Calculated properties

formula & symmetry & case & method & remark & result \\
\hline
Al$_{3}$V & I4/mmm & tI8 D0₂₂, stretched along [001] under uniaxial stress & r²SCAN & run without spin, though a magnetic state lies lower at the highest stress; past the first instability in r2SCAN & ε$_{trans}$ (⊥ load, ⊥ [100]) at ε$_{axial}$ = +17.5% -1.2 %; ε$_{trans}$ (⊥ load, ⊥ [100]) at ε$_{axial}$ = +20% -1.3 %; ε$_{trans}$ (⊥ load, ⊥ [100]) at ε$_{axial}$ = +22.5% -1.4 %; ε$_{trans}$ (⊥ load, ⊥ [100]) at ε$_{axial}$ = +25% -1.5 %; ε$_{trans}$ (⊥ load, ⊥ [100]) at ε$_{axial}$ = +27.5% -1.6 %; ε$_{trans}$ (⊥ load, ⊥ [100]) at ε$_{axial}$ = +30% -1.7 % \\
PdCu & Pm-3m & under [100] uniaxial tensile stress & r²SCAN & past the first instability in r2SCAN & ε$_{trans}$ (⊥ load, ⊥ [010]) at ε$_{axial}$ = +3.1% -1.4 %; ε$_{trans}$ (⊥ load, ⊥ [010]) at ε$_{axial}$ = +3.8% -1.7 %; ε$_{trans}$ (⊥ load, ⊥ [010]) at ε$_{axial}$ = +4.4% -1.9 %; ε$_{trans}$ (⊥ load, ⊥ [010]) at ε$_{axial}$ = +5% -2.2 %; ε$_{trans}$ (⊥ load, ⊥ [010]) at ε$_{axial}$ = +5.6% -2.5 %; ε$_{trans}$ (⊥ load, ⊥ [010]) at ε$_{axial}$ = +6.2% -2.8 % \\
GaN & P6$_{3}$mc & ordered Sc-for-Ga substitution (1 per 8 Ga sites), wurtzite-type, uncharged Ga$_{7}$ScN$_{8}$ cell in space group P3m1, [0001] tensile loading with all other stresses relaxed to zero & r²SCAN & - & transverse strain along [2-1-10] at 12.9% tensile strain -1.9 %; transverse strain along [2-1-10] at 13.3% tensile strain -1.9 %; transverse strain along [2-1-10] at 15% tensile strain -1.8 % \\
RuSi & Pm-3m & [111] tensile test at a constant confining pressure of 8 GPa, other stresses relaxed, stress and strain measured from the hydrostatically compressed state & r²SCAN & past the first instability in r2SCAN & transverse strain along [1-10] at 25% tensile strain -6.3 %; transverse strain along [1-10] at 27.5% tensile strain -6.9 %; transverse strain along [1-10] at 30% tensile strain -7.4 %; transverse strain along [1-10] at 32.5% tensile strain -7.9 % \\
Ru & Fm-3m & under [110] uniaxial tensile stress & r²SCAN & past the first instability in r2SCAN & transverse strain along [001] at 5% tensile strain -2.3 %; transverse strain along [001] at 7.5% tensile strain -3.2 %; transverse strain along [001] at 10% tensile strain -4.2 %; transverse strain along [001] at 12.5% tensile strain -5.2 %; transverse strain along [001] at 15% tensile strain -6.4 %; transverse strain along [001] at 17.5% tensile strain -7.9 % \\
GaSb & F-43m & [111] tensile test at a constant confining pressure of 4 GPa, other stresses relaxed, stress and strain measured from the hydrostatically compressed state & r²SCAN & - & ε$_{trans}$ (⊥ load, ⊥ [1-10]) at ε$_{axial}$ = +15% -2.4 %; ε$_{trans}$ (⊥ load, ⊥ [1-10]) at ε$_{axial}$ = +17.5% -2.6 %; ε$_{trans}$ (⊥ load, ⊥ [1-10]) at ε$_{axial}$ = +20% -2.9 %; ε$_{trans}$ (⊥ load, ⊥ [1-10]) at ε$_{axial}$ = +22.5% -3.1 %; ε$_{trans}$ (⊥ load, ⊥ [1-10]) at ε$_{axial}$ = +25% -3.4 % \\
CdS & P63mc & wurtzite structure, in tension along [10-10], other stresses relaxed & r²SCAN & - & ε$_{trans}$ (⊥ load, ⊥ [-12-10]) at ε$_{axial}$ = +1% -0.2 %; ε$_{trans}$ (⊥ load, ⊥ [-12-10]) at ε$_{axial}$ = +2.5% -0.7 %; ε$_{trans}$ (⊥ load, ⊥ [-12-10]) at ε$_{axial}$ = +5% -1.4 %; ε$_{trans}$ (⊥ load, ⊥ [-12-10]) at ε$_{axial}$ = +7.5% -2.3 %; ε$_{trans}$ (⊥ load, ⊥ [-12-10]) at ε$_{axial}$ = +10% -3.4 %; ε$_{trans}$ (⊥ load, ⊥ [-12-10]) at ε$_{axial}$ = +12.5% -4.4 % \\
AlAs & F-43m & [110] compression with full transverse and shear relaxation & r²SCAN & past the first instability in r2SCAN & ε$_{trans}$ (⊥ load, ⊥ [001]) at ε$_{axial}$ = −14% 0.4 %; ε$_{trans}$ (⊥ load, ⊥ [001]) at ε$_{axial}$ = −16% 0.9 %; ε$_{trans}$ (⊥ load, ⊥ [001]) at ε$_{axial}$ = −18% 2.1 %; ε$_{trans}$ (⊥ load, ⊥ [001]) at ε$_{axial}$ = −19% 3.3 %; ε$_{trans}$ (⊥ load, ⊥ [001]) at ε$_{axial}$ = −20% 4.5 % \\
PtAl2 & Fm-3m & fluorite-type structure, under a constant hydrostatic pressure of 8 GPa, in tension along [111], other stresses relaxed, stress and strain counted from the hydrostatic state & r²SCAN & past the first instability in r2SCAN & ε$_{trans}$ (⊥ load, ⊥ [1-10]) at ε$_{axial}$ = +37.5% -11.2 % \\
AlCo & Pm-3m & under [110] uniaxial tensile stress & r²SCAN & run without spin, though a magnetic state lies lower at the highest stress & ε$_{trans}$ (⊥ load, ⊥ [001]) at ε$_{axial}$ = +1% -0.1 %; ε$_{trans}$ (⊥ load, ⊥ [001]) at ε$_{axial}$ = +2.5% -0.2 %; ε$_{trans}$ (⊥ load, ⊥ [001]) at ε$_{axial}$ = +5% -0.4 %; ε$_{trans}$ (⊥ load, ⊥ [001]) at ε$_{axial}$ = +7.5% -0.6 %; ε$_{trans}$ (⊥ load, ⊥ [001]) at ε$_{axial}$ = +10% -0.7 % \\
Ge & Fd-3m & ordered As-for-Ge substitution (1 per 16 Ge sites), charge-neutral Ge$_{15}$As cell with F-43m symmetry, under [111] uniaxial tensile stress, remaining stresses zero & r²SCAN & - & ε$_{trans}$ (⊥ load, ⊥ [1-10]) at ε$_{axial}$ = +15% -1.8 %; ε$_{trans}$ (⊥ load, ⊥ [1-10]) at ε$_{axial}$ = +17.5% -2.0 %; ε$_{trans}$ (⊥ load, ⊥ [1-10]) at ε$_{axial}$ = +20% -2.2 %; ε$_{trans}$ (⊥ load, ⊥ [1-10]) at ε$_{axial}$ = +22.5% -2.0 % \\
W & Pm-3n & A15 crystal, stretched in the [100] direction, cell otherwise free to relax & r²SCAN & past the first instability in r2SCAN & ε$_{trans}$ (⊥ load, ⊥ [010]) at ε$_{axial}$ = +30% -5.1 %; ε$_{trans}$ (⊥ load, ⊥ [010]) at ε$_{axial}$ = +32.5% -5.3 %; ε$_{trans}$ (⊥ load, ⊥ [010]) at ε$_{axial}$ = +35% -5.6 %; ε$_{trans}$ (⊥ load, ⊥ [010]) at ε$_{axial}$ = +37.5% -5.8 %; ε$_{trans}$ (⊥ load, ⊥ [010]) at ε$_{axial}$ = +40% -6.1 % \\
Ni3Sn4 & C2/m & Ni3Sn4-type structure, axes b < c < a, β = 105°, in tension along [001], other stresses relaxed & r²SCAN & - & transverse strain along [010] at 11.2% tensile strain -4.9 %; transverse strain along [010] at 12.5% tensile strain -3.8 % \\
ZrSi$_{2}$ & Cmcm & C49, cell axes c < a < b, [001] tensile loading with transverse stresses relaxed to zero & r²SCAN & past the first instability in r2SCAN & ε$_{trans}$ (⊥ load, ⊥ [100]) at ε$_{axial}$ = +10% -2.8 %; ε$_{trans}$ (⊥ load, ⊥ [100]) at ε$_{axial}$ = +12.5% -3.2 %; ε$_{trans}$ (⊥ load, ⊥ [100]) at ε$_{axial}$ = +15% -3.6 %; ε$_{trans}$ (⊥ load, ⊥ [100]) at ε$_{axial}$ = +17.5% -4.0 %; ε$_{trans}$ (⊥ load, ⊥ [100]) at ε$_{axial}$ = +20% -4.2 %; ε$_{trans}$ (⊥ load, ⊥ [100]) at ε$_{axial}$ = +22.5% -4.4 % \\
La$_{2}$O$_{3}$ & P-3m1 & A-type phase, stretched along [2-1-10] under uniaxial stress & r²SCAN & - & transverse strain along [01-10] at 1% tensile strain -0.6 %; transverse strain along [01-10] at 2.5% tensile strain -1.4 %; transverse strain along [01-10] at 5% tensile strain -2.6 % \\
VSi2 & P6222 & C40 structure, in tension along [2-1-10], other stresses relaxed & r²SCAN & run without spin, though a magnetic state lies lower at the highest stress & transverse strain along [0001] at 1% tensile strain -0.2 %; transverse strain along [0001] at 2.5% tensile strain -0.4 %; transverse strain along [0001] at 5% tensile strain -0.8 %; transverse strain along [0001] at 7.5% tensile strain -1.1 %; transverse strain along [0001] at 10% tensile strain -1.5 %; transverse strain along [0001] at 12.5% tensile strain -1.9 % \\
HfSi$_{2}$ & Cmcm & C49, cell axes c < a < b, [100] tensile loading with transverse stresses relaxed to zero & r²SCAN & past the first instability in r2SCAN & ε$_{trans}$ (⊥ load, ⊥ [010]) at ε$_{axial}$ = +25% -5.2 % \\
Zr & P6$_{3}$/mmc & under [2-1-10] uniaxial tensile stress & r²SCAN & - & ε$_{trans}$ (⊥ load, ⊥ [0001]) at ε$_{axial}$ = +6.2% -2.4 %; ε$_{trans}$ (⊥ load, ⊥ [0001]) at ε$_{axial}$ = +7.5% -3.1 % \\
AlSb & F-43m & under [111] uniaxial tensile stress & r²SCAN & - & transverse strain along [1-10] at 1% tensile strain -0.2 %; transverse strain along [1-10] at 2.5% tensile strain -0.5 %; transverse strain along [1-10] at 5% tensile strain -0.9 %; transverse strain along [1-10] at 7.5% tensile strain -1.2 %; transverse strain along [1-10] at 10% tensile strain -1.5 %; transverse strain along [1-10] at 12.5% tensile strain -1.7 % \\
Al$_{3}$Ta & I4/mmm & D022, uniaxial [100] tension under a fixed hydrostatic pressure of 8 GPa, all other stress components relaxed, stress and strain taken as increments from the hydrostatic state & r²SCAN & - & transverse strain along [010] at 1% tensile strain -0.4 %; transverse strain along [010] at 2.5% tensile strain -0.9 %; transverse strain along [010] at 5% tensile strain -1.7 %; transverse strain along [010] at 7.5% tensile strain -2.6 %; transverse strain along [010] at 10% tensile strain -3.6 %; transverse strain along [010] at 12.5% tensile strain -4.8 % \\